Simulation summary

r2SCAN gives CoRhSi (space group Cmcm, #63) an electric field gradient (EFG) V_zz at cobalt nuclei of 1.81 ×10²¹ V/m², a Co quadrupolar asymmetry parameter η_Q of 0.05, a Co NQCC (absolute value) of 18.3 MHz, a highest Co NQR frequency of 3.93 MHz, an electric field gradient (EFG) V_zz at rhodium nuclei of -4.49 ×10²¹ V/m² and a Rh quadrupolar asymmetry parameter η_Q of 0.94.
r2SCAN gives HfCoRhAl (space group F4̄3m, #216) an absolute value of the spin moment μ_S at the Co site (SOC included) of 1.37 μ_B.
r2SCAN gives Sc4Rh2Au (space group R-3m) a Sc 3d PDOS per atom integrated over occupied states of 1.8, a mean energy of the filled scandium 3d states measured from the Fermi level of -2.05 eV, a Rh 4d PDOS per atom integrated over occupied states of 8.5, a mean energy of the filled rhodium 4d states measured from the Fermi level of -2.76 eV, an Au 5d PDOS per atom integrated over occupied states of 9.5 and a mean energy of the filled gold 5d states measured from the Fermi level of -5.66 eV.
r2SCAN gives Y₂CoIr₃P₄ (space group P4̄m2, #115) a magnetic moment of 0.00 μB/atom.
r2SCAN + spin-orbit coupling gives RbAlO₂ (space group Fd3̄m, #227) a SOC-induced valence-band spin splitting of 0.00 meV, a linear-in-k valence-band spin-splitting parameter of 0.00 eV Å, a spin-splitting energy ΔE (CB) of 0.00 meV and a spin-splitting strength α in the conduction band of 0.00 eV Å.
r2SCAN predicts that LaCu₂InSn (space group P4/nmm, #129) has a mean La Bader volume of 23.5 Å³, a mean Cu Bader volume of 17.5 Å³, a mean In Bader volume of 23.4 Å³ and a mean Sn Bader volume of 25.1 Å³.
r2SCAN predicts that LaRhGa₃ (space group Cmcm, #63) has an electric field gradient (EFG) V_zz at lanthanum nuclei of -4.72 ×10²¹ V/m², a La quadrupolar asymmetry parameter η_Q of 0.04, a La NQCC (absolute value) of 23.5 MHz, a highest La NQR frequency of 5.04 MHz, an electric field gradient (EFG) V_zz at rhodium nuclei of -3.92 ×10²¹ V/m² and a Rh quadrupolar asymmetry parameter η_Q of 0.69.
r2SCAN+rVV10 predicts that LaScSe₃ (space group Pnma, #62) has a mean La Bader volume of 21.5 Å³, a mean Sc Bader volume of 10.6 Å³ and a mean Se Bader volume of 29.9 Å³.